formula, symmetry, system, method, result
YScTe4, C2, -, DFT-r2SCAN, density 6.088 g/cm³; mean distance to the nearest neighbour 2.971 Å
triclinic CaGe2O5, -, (010) in-plane biaxial strain of +1%, DFT-PBEsol, "energy relative to the unstrained cell 1.843 meV/atom; mean in-plane stress, positive in tension 2.654 GPa"
Pd8Sn2Bi, C2/m, +1.6% uniaxial strain along [100], DFT-PBEsol, volume 16.6 Å³ per atom
C7H5NO5, P-1, (100) in-plane biaxial strain of +1.6%, DD-r2SCANH, calculated smallest direct gap 5.199 eV
Cr3Si-type AlNb3, -, under 1.5 GPa, HISS, volume 17.1 Å³ per atom
BrI2, C2, "uniaxial [100] strain of +1%, laterally clamped", PBEsol+D3(BJ), mean electron mass 0.72 electron masses
Bi3S3Sb, P21/m, (100) in-plane biaxial strain of -1%, DFT-PBEsol, mean electron mass 0.25 electron masses
Cs2RbFeF6, I4/m, spins ferromagnetic, MGGAC, net moment 0.50 μB per atom